Computed values

Within B2GP-PLYP-D3(BJ)//ωB97X-D3(BJ), Ir(O)H⁻ formation by electron attachment to gas-phase IrO₂H with loss of a neutral oxygen atom (remark: not checked against measurements) is found to have a thermochemical threshold at 0 K of 4.21 eV.
Within rev-vdW-DF2, the reaction Ni(dmap)* → Ni(CH3N(CH3)CH2C(CH3)O)* + H* on Ni(111) (dmap: 1-dimethylamino-2-propoxide) (remark: this method missed its lab check) is found to have an activation energy (Ea) relative to the adsorbed reactant state of 0.90 eV.
the elementary step N₂H₄* → 2NH₂* on the Rh(211) surface was studied in RPBE//rev-vdW-DF2 (remark: not checked against measurements), where its ΔEr (each adsorbed species calculated separately) equals -2.12 eV.
Within DFT-HSE06, V_O containing one H in amorphous In_1Ga_2Zn_1O_x (remark: a learned potential made the glass; not checked against measurements; the RPA puts such levels lower in energy; some of its traps are shallow in r2SCAN, and may ionise in a larger cell) is found to have a SD of the (+1/-1) CTL over sites of 0.32 eV and a standard deviation over sites of the transition level ε(+1/-1), including any exothermic hop at each charge of 0.29 eV.
Within r²SCAN+rVV10, Zr(NEtMe)4 adsorbed on bare Mo(110) (coverage 0.65 per nm², intact) (remark: this method missed its lab check) is found to have an adsorption energy (negative if bound) of -3.88 eV.
Within DFT-r2SCAN, gallium on the aluminum site next to a hydrogen interstitial defect (Ga_Al–Hᵢ) in α-alumina (charge -1, C3 symmetry, local vibrational mode: the highest of 2, mainly a stretch of Ga-H) is found to have a fraction of the mode's kinetic energy localized on the defect's H atom of 0.98 and a vibration angle of the defect's H atom with respect to the c-axis of 0 deg.
an isolated pair of neutral C and Zr atoms (lowest electronic state found, head-on collision, by centre-of-mass energy) was studied in scalar-relativistic ωB97M-V (remark: not checked against measurements), where its minimum interatomic separation R_min in a collision at 1000 eV equals 0.3971 Å and its minimum interatomic separation R_min in a collision at 3000 eV equals 0.2515 Å.
Within r²SCAN+rVV10 on r²SCAN geometries, one impact of a neutral 6.8 eV Xe atom on bare Pt(111) (incident at 45° from the normal, on a line that passes 0.97 Å from Pt at the top and 1.34 Å from Pt at the top, slab at 0 K, at the moment of the greatest force on the projectile) (remark: not checked against measurements; one trajectory, not a mean) is found to have an E_pot relative to the resting slab plus the isolated projectile of 2.52 eV.